Calculated properties

crystal, system, functional, remark, "vertical transition level relative to the a-ZrO2 valence band maximum, q = 0 → +1 [eV]", Franck-Condon shift in the final state of the 0 → +1 charge transition [eV], mass-weighted distortion ΔQ (+1/0) [amu^½ Å]
H_i point defect near the interface of a-ZrO2 on a-Al2O3, "depth of 0.3 Å in amorphous Al2O3 from interface 2, 1 O neighbor(s) in charge state +1, 2 Zr neighbor(s) in charge state -1", HSE06, "one site in one model; a metastable level; the H stays a proton, with its electrons on the stack's own atoms; its depth differs with its charge; this method missed its lab check; includes rebonding", 3.38, 1.43, 12.4